Simulation summary

We ran r²SCAN+rVV10 on the (100) surface plane of α-GaO(OH) (Pnma) and found that its ionization potential is 7.80 eV.